{"compound": "NbP", "space_group": "I4_1md", "system": "(110) surface plane, 7.0 Å thick layer", "method": "PBE", "remark": "doubtful: it includes the strain energy of another functional's geometry", "surface formation energy [J m-2]": 2.16}
{"compound": "TiW4", "space_group": "C2/m", "system": "(100) surface plane, 12.8 Å thick layer", "method": "PBE", "remark": "doubtful: it includes the strain energy of another functional's geometry", "surface formation energy [J m-2]": 3.32}
{"compound": "cubic SnTe", "system": "(001) surface plane, 12.8 Å thick layer", "method": "SevenNet-l3i5 (machine-learned potential)", "surface formation energy [J m-2]": 0.14}
{"compound": "W4Mo", "space_group": "Fmmm", "system": "(010) surface plane, 8.9 Å thick layer", "method": "PBE", "remark": "doubtful: it includes the strain energy of another functional's geometry", "surface formation energy [J m-2]": 3.20}
{"compound": "GaAlAs2", "space_group": "P3m1", "system": "(11-20) surface plane, 8.0 Å thick layer", "method": "PET-OMat-S (machine-learned potential)", "surface formation energy [J m-2]": 0.56}
{"compound": "TiVSi4", "space_group": "Amm2", "system": "(010) surface, 5.2 Å film", "method": "MACE-MPA-0 (machine-learned potential)", "surface formation energy [J m-2]": 1.91}
{"compound": "Zn5S3Se2", "space_group": "R3m", "system": "(11-20) surface plane, 3.8 Å thick layer", "method": "optB86b-vdW+U", "remark": "doubtful: it includes the strain energy of another functional's geometry", "surface formation energy [J m-2]": 0.51}
{"compound": "rutile ZnF2", "system": "(001) surface plane, 4.7 Å thick layer", "method": "PBEsol", "surface formation energy [J m-2]": 0.79}
{"compound": "TiTaSi2", "space_group": "Immm", "system": "(100) surface plane, 7.1 Å thick layer", "method": "PBE", "surface formation energy [J m-2]": 1.98}
{"compound": "SiGeO4", "space_group": "Cmmm", "system": "(100) surface, 12.3 Å film", "method": "PBE", "surface formation energy [J m-2]": 0.97}
{"compound": "face-centered cubic Au", "system": "(111) surface plane, 11.8 Å thick layer", "method": "revPBE", "surface formation energy [J m-2]": 0.88, "experimental value": "Au (Fm-3m): mean surface energy 1.39 J/m² (at melting point)"}
{"compound": "TiO2(B)", "space_group": "C2/m", "system": "(110) surface, 7.2 Å film", "method": "PBE", "surface formation energy [J m-2]": 0.53, "experimental value": "TiO2 (rutile, P42/mnm): mean surface energy 2.2 J/m² (calorimetry)"}
{"compound": "HfZrO4", "space_group": "P21", "system": "(001) surface, 5.3 Å film", "method": "PET-OMat-S+D3(BJ) (machine-learned potential)", "surface formation energy [J m-2]": 2.41}
{"compound": "Ag2HgSiTe4", "space_group": "I-42m", "system": "(100) surface plane, 12.4 Å thick layer", "method": "MACE-MPA-0 (machine-learned potential)", "surface formation energy [J m-2]": 0.33}
{"compound": "KHS", "space_group": "P2_1/m", "system": "(010) surface plane, 12.2 Å thick layer", "method": "revPBE", "remark": "doubtful: it includes the strain energy of another functional's geometry", "surface formation energy [J m-2]": 0.12}
{"compound": "C16 Zr2Ni", "space_group": "I4/mcm", "system": "(101) surface plane, 6.0 Å thick layer", "method": "r²SCAN", "surface formation energy [J m-2]": 1.85}
{"compound": "AlSb", "space_group": "F-43m", "system": "(110) surface plane, 13.2 Å thick layer", "method": "PET-MAD-S 1.6 (machine-learned potential)", "surface formation energy [J m-2]": 0.66}
{"compound": "CdAl2", "space_group": "Immm", "system": "(100) surface plane, 4.3 Å thick layer", "method": "MACE-MPA-0 (machine-learned potential)", "surface formation energy [J m-2]": 0.75}
{"compound": "BaAl2Si2", "space_group": "Pnma", "system": "(010) surface plane, 6.4 Å thick layer", "method": "revPBE", "remark": "doubtful: it includes the strain energy of another functional's geometry", "surface formation energy [J m-2]": 0.78}
{"compound": "HfTiCo2Sb2", "space_group": "R3m", "system": "(11-20) surface plane, 8.4 Å thick layer", "method": "PET-OMat-S (machine-learned potential)", "surface formation energy [J m-2]": 1.70}
{"compound": "half-Heusler LuPtBi", "system": "(110) surface plane, 4.6 Å thick layer", "method": "PBE", "remark": "doubtful: it includes the strain energy of another functional's geometry", "surface formation energy [J m-2]": 0.90}
{"compound": "m-LaNbO4", "system": "(010) surface plane, 5.7 Å thick layer", "method": "PBE", "remark": "doubtful: it includes the strain energy of another functional's geometry", "surface formation energy [J m-2]": 0.86}
{"compound": "HfZrC2", "space_group": "R-3m", "system": "(10-10) surface plane, 3.8 Å thick layer", "method": "PBE", "remark": "doubtful: it includes the strain energy of another functional's geometry", "surface formation energy [J m-2]": 2.76}
{"compound": "Mg5Au", "space_group": "R32", "system": "(10-10) surface, 9.3 Å film", "method": "r²SCAN", "remark": "doubtful: it includes the strain energy of another functional's geometry", "surface formation energy [J m-2]": 0.73}
{"compound": "TiIrO4", "space_group": "Cmmm", "system": "(010) surface plane, 6.5 Å thick layer", "method": "revPBE", "remark": "doubtful: it includes the strain energy of another functional's geometry", "surface formation energy [J m-2]": 0.60}
{"compound": "CoCuAl2", "space_group": "P4/mmm", "system": "(110) surface plane, 6.1 Å thick layer", "method": "LDA", "remark": "doubtful: it includes the strain energy of another functional's geometry", "surface formation energy [J m-2]": 2.10}
{"compound": "NbC", "space_group": "F-43m", "system": "(110) surface, 5.1 Å film", "method": "PBE", "surface formation energy [J m-2]": 1.93, "experimental value": "NbC (Fm-3m): mean surface energy 2.35 J/m²"}
{"compound": "thortveitite (Sc2Si2O7)", "space_group": "C2/m", "system": "(110) surface, 5.1 Å film", "method": "PBEsol", "surface formation energy [J m-2]": 1.04}
{"compound": "β-MoB", "space_group": "Cmcm", "system": "(001) surface plane, 4.6 Å thick layer", "method": "PW91", "remark": "doubtful: it includes the strain energy of another functional's geometry", "surface formation energy [J m-2]": 3.47}
{"compound": "γ-TiCu", "space_group": "P4/nmm", "system": "(110) surface, 8.8 Å film", "method": "PBE", "surface formation energy [J m-2]": 1.81}
{"compound": "BeZnO2", "space_group": "I-42d", "system": "(110) surface plane, 9.1 Å thick layer", "method": "PBE", "surface formation energy [J m-2]": 1.02}
{"compound": "VPtNi", "space_group": "Imm2", "system": "(100) surface plane, 4.0 Å thick layer", "method": "PBEsol", "surface formation energy [J m-2]": 2.74}